Computed values

SnHgZn$_2$S$_4$ in No. 121 / PBEsol / cell volume per atom: 23.6 Å³ per atom
Ga2S3 in R-3m, at 1.5 GPa / r2SCAN+D3(BJ) / change in cell volume: -3.361 %
Co$_4$CuIn$_5$ in No. 123 / PET-OMat-S (machine-learned potential) / cell volume per atom: 15.6 Å³ per atom
CoAl6Ge2 in P-6 / PBEsol / D(E) averaged from about 0.4 eV below to about 0.4 eV above E$_F$: 0.363 states/eV per atom
LuFeNO in No. 123, ↑↑ spin arrangement / HSE06 (remark: doubtful) / computed energy band gap: 0.63 eV
Nb$_6$NiAu in No. 200 / SevenNet-l3i5 (machine-learned potential) / enthalpy of formation: -0.05 eV/atom
MnCr4Al in F-43m, on the lattice of WCr4Al / MGGAC / D(E) averaged from about 0.2 eV below to about 0.2 eV above E$_F$: 0.772 states/eV per atom / spin polarization near the Fermi level: 25.23 % / largest local spin magnetic moment μ$_{spin}$: 3.372 Bohr magnetons
AuAg5 in C2/m, at 16 GPa / HSEsol / computed energy band gap: 0.00 eV
PdFe$_2$Te$_4$ in No. 12, spiral magnetic structure, 90° turn angle / PBEsol / net magnetization: 0.00 μB per atom
BaY$_2$N$_2$ in No. 139, using the BaY$_2$O$_2$ cell parameters / r²SCAN / average nearest-neighbor distance: 2.557 angstrom / ⟨d$_{NN}$⟩ (N site, 4-fold coordination): 2.201 angstrom
WAg7 in I4/mmm / r²SCAN (remark: doubtful: it includes the strain energy of another functional's geometry) / enthalpy of formation: 0.49 eV/atom
NiCu$_4$In$_3$ in No. 156 / MACE-MPA-0 (machine-learned potential) (remark: doubtful: it relaxed to a cell whose proportions differ from the given one's by over 8%) / min. optical phonon freq. at Γ (imag. as negative): 24.58 1/cm
delafossite silver indium oxide in No. 166, shear strain of +2.4% between the [11$\bar{2}$0] and [0001] directions / r²SCAN / average electron effective mass: 0.31 m₀
PdCu$_4$In in No. 216 / HSE06 / computed energy band gap: 0.00 eV
GaAl7P2As6 in Pm, -2% biaxial strain in the (100) plane / GLLB-SC / computed min. direct gap: 2.364 eV
tetragonal LiYO$_2$ / r²SCAN / enthalpy of formation: -3.21 eV/atom